DFT results

Ag2 Cd1 Ge1 Se2 Te2 [Fmm2] by r2SCAN+rVV10 -> DOS-weighted average of E − E<sub>F</sub> over occupied Se 4p states -3.34 eV
Y6SnSb5 [C2/m] by r2SCAN+rVV10 -> DOS-weighted average of E − E<sub>F</sub> over occupied Sb 5s states -8.80 eV, per-atom electron population of the occupied Sb(5p) states 3.9, DOS-weighted average of E − E<sub>F</sub> over occupied Sb 5p states -1.94 eV